formula, system, method, remark, result
ligand-exchange pathway from Nb(CH3)3F2 + Al(CH3)3 to Nb(CH3)4F + Al(CH3)2F in the gas phase, -, PBE0-D3(BJ)//ωB97X-D3(BJ), not checked against measurements, singlet TS enthalpy at 298 K with respect to the isolated reactants (step 2 of 2) 11.4 kJ/mol
ligand-exchange pathway from TaI5 + TiCl4 to TaClI4 + TiCl3I in the gas phase, -, PBE0-D3(BJ)//ωB97X-D3(BJ), not checked against measurements, singlet TS enthalpy at 298 K with respect to the isolated reactants (step 2 of 2) -21.1 kJ/mol
gas-phase ligand exchange MoO2(acac)2 + SiH3N(CH3)2 → MoO2(N(CH3)2)(acac) + SiH3OC(CH3)(CHC(CH3)(O)), acac: acetylacetonate, PW6B95-D3(BJ)//ωB97X-D3(BJ), not checked against measurements, singlet TS enthalpy at 298 K with respect to the isolated reactants (step 2 of 2) 16.6 kJ/mol
CpNi(allyl) + SiCl(CH3)3 → CpNiCl + Si(CH2CHCH2)(CH3)3 exchange in the gas phase, -, PBE0-D3(BJ)//ωB97X-D3(BJ), "not checked against measurements; DFT didn't confirm the whole path; part of the path wasn't followed, so the barrier may be higher", ΔH‡(298 K) from separated reactants on the singlet surface 144.1 kJ/mol
gas-phase formation of SiH2(NH2)2 and HI from SiH2INH2 and NH3 by protonolysis, -, ωB97M-V//ωB97X-D3(BJ), this method missed its lab check on activation energies; a lower saddle may exist, singlet TS enthalpy at 298 K with respect to the isolated reactants (step 1 of 2) 33.4 kJ/mol
the gas-phase silylation Pt(acac)2 + SiH2Cl2 → Pt(SiHCl2)(acac) + Hacac, "Hacac: acetylacetone (enol), acac: acetylacetonate", ωB97M-V//ωB97X-D3(BJ), not checked against measurements, singlet TS enthalpy at 298 K with respect to the isolated reactants (step 1 of 2) 101.7 kJ/mol
the gas-phase ligand exchange Cu(acac)2 + Al(C2H5)3 → Cu(C2H5)(acac) + Al(C2H5)2(acac), acac: acetylacetonate, PW6B95-D3(BJ)//ωB97X-D3(BJ), not checked against measurements; a far lower saddle may exist, "enthalpy of TS 1 of 2 at 298 K relative to the separated reactants, doublet surface -27.5 kJ/mol"
gas-phase formation of PtH2F4 and HF from PtHF5 and H2 by protonolysis, -, PW6B95-D3(BJ)//ωB97X-D3(BJ), "the same calculation in ωB97M-V missed its lab check on activation energies; DFT didn't confirm the whole path; a species has a lower, rearranged form; strong spin-orbit coupling is left out", relative enthalpy of the triplet transition state for step 2 of 2 at 298 K (separated reactants = 0) -116.3 kJ/mol